Computed values

r²SCAN+rVV10 gives a surface Hf atom (bonded to 5 O and N, and to As of the adsorbate; 1.3 Å below the adsorbate-free surface's top heavy atom) beside intact adsorbed AsH3 on aminated (001)-oriented monoclinic HfO₂ with surface densities of 3.8 nm⁻² for bridging NH₂ and 3.8 nm⁻² for bridging OH (surface concentration Γ = 0.95 nm⁻²) (remark: the surface is metastable, as it has a lower form) a smallest bonded Hf–O distance of 1.99 Å, a max. Hf-O bond distance of 2.22 Å, a Hf-N bond distance of 2.21 Å and a surface–adsorbate Hf–As bond length of 3.16 Å.